DFT results

Formula & Space group & Method & Result \\
\hline
CuGa2Mg3Y3 & P-62m, #189 & r2SCAN & resistivity × MFP, worst axis 73.7 ×10⁻¹⁶ Ω m² \\
Ba4LaO12Pd3 & C2/m, #12 & r2SCAN & resistivity × MFP, worst axis 161 ×10⁻¹⁶ Ω m²; transport spin polarization -96 % \\